Crystal & Space group & Case & observed & Theory & Remark & Result \\
\hline
Al₄Pt₃ & C2/m, No. 12 & - & - & DFT-LDA & - & average DOS within approximately ±0.4 eV of the Fermi level 0.364 states/eV per atom \\
NbW₂ & I4/mmm, No. 139 & neutral vacant niobium site (Vac_Nb), cell size N_atoms = 27 & - & GGA-PBE & - & average DOS within approximately ±0.4 eV of the Fermi level 0.653 states/eV per atom \\
Ga₂NP & R3m, No. 160 & substitutional sulfur impurity at the nitrogen site (S_N), substitution level 1/7 & - & GGA-PBEsol & - & average DOS within approximately ±0.4 eV of the Fermi level 0.102 states/eV per atom \\
Mo₇N₈Ti & P3m1, No. 156 & substitutional carbon impurity at the nitrogen site (C_N) (site 2 of 4), substitution level 1/16 & - & GGA-PBE & - & average DOS within approximately ±0.4 eV of the Fermi level 0.456 states/eV per atom \\
NbSe₈W₃ & P6̄m2, No. 187 & substitutional arsenic impurity at the selenium site (As_Se) (site 2 of 4), substitution level 1/24 & - & r2SCAN+rVV10 & - & average DOS within approximately ±0.4 eV of the Fermi level 0.328 states/eV per atom \\
C₂Hf₂NNb₂P & I4/mmm, No. 139 & - & - & r²SCAN & - & average DOS within approximately ±0.4 eV of the Fermi level 0.391 states/eV per atom \\
1T-platinum(IV) selenide & - & neutral vacant selenium site (Vac_Se), (0001)-oriented, in-plane biaxial strain of +1.6%, supercell size 27 atoms & - & GGA-PBE & - & average DOS within approximately ±0.4 eV of the Fermi level 0.354 states/eV per atom \\
BiCaHg & F4̄3m, No. 216 & neutral hydrogen interstitial (Hᵢ), cell size N_atoms = 24 & - & GGA-PBE & - & average DOS within approximately ±0.4 eV of the Fermi level 0.489 states/eV per atom \\
Al₃Pt₂ & P3̄m1, No. 164 & neutral aluminum-on-platinum antisite (Al_Pt), cell size N_atoms = 30 & - & AM05 & - & average DOS within approximately ±0.4 eV of the Fermi level 0.190 states/eV per atom \\
Co₃Ge₂SiTi₃ & P6̄, No. 174 & - & - & r²SCAN & - & average DOS within approximately ±0.4 eV of the Fermi level 0.668 states/eV per atom \\
lautite (AsCuS) & - & substitutional phosphorus impurity at the arsenic site (P_As), 25% P-doped & - & GGA-PBEsol & - & average DOS within approximately ±0.4 eV of the Fermi level 0.114 states/eV per atom \\
AlB2-type TiB2 & P6/mmm & - & - & GGA-PBEsol & - & average DOS within approximately ±0.4 eV of the Fermi level 0.125 states/eV per atom \\
CNVZr & P3m1, No. 156 & substitutional phosphorus impurity at the nitrogen site (P_N), 25% P-doped & - & AM05 & - & average DOS within approximately ±0.4 eV of the Fermi level 0.623 states/eV per atom \\
C16 Zr2Ni & I4/mcm & Ag substituting for Ni, 25% Ag & - & GGA-PBEsol & - & average DOS within approximately ±0.4 eV of the Fermi level 1.248 states/eV per atom \\
LiIrAl2 & Fm-3m & - & - & rSCAN & - & average DOS within approximately ±0.4 eV of the Fermi level 0.363 states/eV per atom \\
RuCuAl4 & R-3m & neutral Cu vacancy, 24-atom cell & - & LAK & - & average DOS within approximately ±0.4 eV of the Fermi level 0.357 states/eV per atom \\
Ba3Sr & Fm-3m & - & - & r²SCAN & - & average DOS within approximately ±0.4 eV of the Fermi level 1.462 states/eV per atom; Voigt–Reuss–Hill shear modulus 5.59 GPa; E_Hill 13.90 GPa; alloy formation energy referenced to the Im3̄m phases of barium and strontium 1.745 meV per atom; ν_VRH 0.243; longitudinal wave velocity of the polycrystalline aggregate 2.231 km/s \\
GaAlNAs & P3m1 & - & - & GGA-PBEsol & - & average DOS within approximately ±0.4 eV of the Fermi level 0.107 states/eV per atom \\
YB6 & Pm-3m & neutral Y vacancy, 28-atom cell & - & DFT-LDA & - & average DOS within approximately ±0.4 eV of the Fermi level 0.063 states/eV per atom \\
ThTiB4 & Cmmm & Lu substituting for Th, 1 in 4 & - & GGA-PBEsol & - & average DOS within approximately ±0.4 eV of the Fermi level 0.359 states/eV per atom \\
IrPtSi2 & Pmc21 & neutral Si vacancy (next to 4 Ir, 2 Pt and 2 Si), 32-atom cell & - & GGA-PBEsol & - & average DOS within approximately ±0.4 eV of the Fermi level 0.267 states/eV per atom \\
LiPb₄Rh & I422, No. 97 & - & - & r²SCAN & - & average DOS within approximately ±0.4 eV of the Fermi level 0.448 states/eV per atom \\
manganese disulphide & Fd3̄m, No. 227 & - & MnS2 (Pa-3): ordered moment = 5 μB (for Mn, 4.2 K) & DFT-LDA & - & average DOS within approximately ±0.4 eV of the Fermi level 0.359 states/eV per atom; spin polarisation in the vicinity of the Fermi level -8.15 %; largest on-site spin moment 3.052 μB \\
Hf2Ta3C5 & C2/m & S substituting for C (next to 6 Hf), 1 in 15 & - & GGA-PBEsol & - & average DOS within approximately ±0.4 eV of the Fermi level 0.269 states/eV per atom \\
CHfNZr & P3m1, No. 156 & - & - & GGA-PBEsol & - & average DOS within approximately ±0.4 eV of the Fermi level 0.315 states/eV per atom \\
In₂MgSn & Cmmm, No. 65 & - & - & GGA-PBE & doubtful & average DOS within approximately ±0.4 eV of the Fermi level 0.423 states/eV per atom \\
TaW₆ & I4/mmm, No. 139 & - & - & AM05 & - & average DOS within approximately ±0.4 eV of the Fermi level 0.395 states/eV per atom \\
PtS₂SnTe₂ & P2/m, No. 10 & - & - & rev-vdW-DF2 & - & average DOS within approximately ±0.4 eV of the Fermi level 0.297 states/eV per atom \\
Ta2ZnSi & Pmmm & - & - & r²SCAN & - & average DOS within approximately ±0.4 eV of the Fermi level 0.403 states/eV per atom \\
PtRu₃ & Pm3̄m, No. 221 & neutral ruthenium-on-platinum antisite (Ru_Pt), cell size N_atoms = 32 & - & GGA-PBEsol & - & average DOS within approximately ±0.4 eV of the Fermi level 1.031 states/eV per atom \\
NbMoS4 & P-6m2 & - & - & DFT-LDA & doubtful: the average over energy may be far from the value at the Fermi level itself, and can even change the other way & average DOS within approximately ±0.4 eV of the Fermi level 0.370 states/eV per atom \\
C15 Laves phase BaPd₂ & Fd3̄m, No. 227 & substitutional gold impurity at the palladium site (Au_Pd), substitution level 1/16 & - & LAK & doubtful & average DOS within approximately ±0.4 eV of the Fermi level 0.282 states/eV per atom \\